[v2-sregTM] MgRhZn [Amm2], +3% biaxial strain in the (100) plane, other dimensions held: N(E) within ~0.2 eV of EF = 0.269 states/eV per atom
[HSE] Hf5Ni [P4/mmm, no. 123]: N(E) within ~0.2 eV of EF = 0.755 states/eV per atom